First-principles data

B2GP-PLYP-D3(BJ)//ωB97X-D3(BJ) run on gas-phase dissociation Se(NEtMe)2 → Se(NEtMe) + NEtMe (remark: not checked against measurements) finished: bond dissociation energy (BDE) at 0 K = 1.74 eV
r2SCAN+rVV10//rev-vdW-DF2 run on reaction Ti(N(CH3)2)2Cl2(g) + NH3(g) → TiN(s) + 3/2 HN(CH3)2(g) + 1/2 CH3NCH2(g) + 2 HCl(g) (remark: this method missed its lab check, putting depositions too far uphill) finished: ΔEel for the reaction = 1.53 eV, reaction free energy ΔG(T = 200 °C, pi = 1 bar for each gas) = 0.12 eV, reaction free energy ΔG(T = 300 °C, pi = 1 bar for each gas) = -0.11 eV, reaction free energy ΔG(T = 400 °C, pi = 1 bar for each gas) = -0.35 eV
r2SCAN+rVV10 run on polar orthorhombic (Pca21) HfO2 with Sc on 6.25% of the cation sites and Mo on 3.12% of the cation sites, stress-free, one quasi-random Hf29Sc2MoO64 cell finished: unit-cell volume per cation site = 33.00 Å3, d_polar, anion average, referenced to fluorite sites = 0.282 Å
r2SCAN+rVV10//rev-vdW-DF2 run on AlClF2 on aluminum-terminated D0₂₃-structured ZrAl3(110) (remark: the same calculation in rev-vdW-DF2 missed its lab check on binding energies) finished: adsorption free energy in the harmonic approximation at 200 °C and 10 Pa = -1.25 eV, adsorption free energy in the harmonic approximation at 300 °C and 10 Pa = -0.98 eV, adsorption free energy in the harmonic approximation at 400 °C and 10 Pa = -0.72 eV